First-principles data

film of TaNi2Ga on cadmium sulfide (10-10) / r2SCAN with HSE06 band edges (remark: this method failed its lab check) / n-type Schottky barrier height 0.59 eV / p-type Schottky barrier height 1.58 eV